Computed values

## Si-O bond breaking by acid hydrolysis (H3O⁺, aqueous) in the Si(OSiH3)(OH)2-OSiH3 cluster model of SiO2, 3 further explicit waters, etchant at 1 mol/L, associative path
ωB97M-V/SMD//B3LYP-D4 results
remark: this method missed its lab check; probably too high, as the hydronium must stay beside the bond
Eel(product complex) − Eel(separated reactants): -19.4 kJ mol⁻¹

## oxidation of the Si-Si bond in the silicon cluster model SiF3-SiH3 by H2O2 in aqueous solution, 3 further explicit waters, etchant at 1 mol/L, multistep oxidation
ωB97M-V/SMD//B3LYP-D4 results
remark: this method missed its lab check
Eel(product complex) − Eel(separated reactants): -590.6 kJ mol⁻¹

## aqueous cleavage of the Si-O bond of SiF3-OPO(OH)2 (a cluster model of phosphosilicate glass) by water (helped by H3PO4), 3 further explicit waters, etchant at 1 mol/L, associative path
ωB97M-V/SMD//B3LYP-D4 results
remark: this method missed its lab check
Eel(product complex) − Eel(separated reactants): -97.9 kJ mol⁻¹

## aqueous-phase rupture of the Si–O linkage in Si(OSiH3)3-OH, a cluster mimicking SiO2, by HF2⁻ in the presence of NH4⁺, 3 further explicit waters, etchant at 1 mol/L, its parts already together, associative path
ωB97M-V/SMD//B3LYP-D4 results
remark: this method missed its lab check
Eel(product complex) − Eel(separated reactants): -77.4 kJ mol⁻¹

## Si-Si scission by OH⁻(aq) (Si model cluster: Si(OH)3-SiH3), 6 further explicit waters, etchant at 1 mol/L, associative path
ωB97M-V/SMD//B3LYP-D4 results
remark: this method missed its lab check
Eel(product complex) − Eel(separated reactants): -191.3 kJ mol⁻¹

## Si–Si bond scission by aqueous OH⁻ in Si(SiH3)(SnH3)(OH)-SiH3 (SiGeSn cluster model), 3 further explicit waters, etchant at 1 mol/L, associative path
ωB97M-V/SMD//B3LYP-D4 results
remark: this method missed its lab check
Eel(product complex) − Eel(separated reactants): -160.9 kJ mol⁻¹

## wet-chemical oxidation of silicon by an aqueous HCl/H2O2 mixture as modeled at the Si-Si bond of the Si(OH)3-SiH3 cluster, 3 further explicit waters, etchant at 1 mol/L, its parts already together, multistep oxidation
ωB97M-V/SMD//B3LYP-D4 results
remark: this method missed its lab check
Eel(product complex) − Eel(separated reactants): -608.4 kJ mol⁻¹

## aqueous hydrolysis of the Si-N bond of Si(NHSiH3)2F-NHSiH3 (Si3N4 cluster model) assisted by F⁻, 3 further explicit waters, etchant at 1 mol/L, associative path
ωB97M-V/SMD//B3LYP-D4 results
remark: this method missed its lab check
Eel(product complex) − Eel(separated reactants): -72.5 kJ mol⁻¹

## aqueous Si–N cleavage of the Si(NH2)2(OH)-N(SiH3)2 cluster model of SiN_x with water as the reactant and H3PO4 as the promoter, 3 further explicit waters, etchant at 1 mol/L, associative path
ωB97M-V/SMD//B3LYP-D4 results
remark: this method missed its lab check
Eel(product complex) − Eel(separated reactants): -157.2 kJ mol⁻¹

## aqueous cleavage of the Si-O bond of Si(C3H7)(OH)2-OSiH3 (a cluster model of a low-k film or a silane's monolayer) by HF with H3O⁺, 3 further explicit waters, etchant at 1 mol/L, its parts already together, associative path
ωB97M-V/SMD//B3LYP-D4 results
remark: this method missed its lab check
Eel(product complex) − Eel(separated reactants): -62.4 kJ mol⁻¹

## Si–Si cleavage through NH3-assisted water attack on SiH(SiH3)2-SiH3 (a molecular model of silicon) in aqueous solution, 3 further explicit waters, etchant at 1 mol/L, associative path
ωB97M-V/SMD//B3LYP-D4 results
remark: this method missed its lab check
Eel(product complex) − Eel(separated reactants): -76.3 kJ mol⁻¹

## aqueous Ge–Ge bond scission in the Ge model cluster Ge(GeH3)(OH)2–GeH3 by HF, 3 further explicit waters, etchant at 1 mol/L, associative path
ωB97M-V/SMD//B3LYP-D4 results
remark: this method missed its lab check
Eel(product complex) − Eel(separated reactants): -50.3 kJ mol⁻¹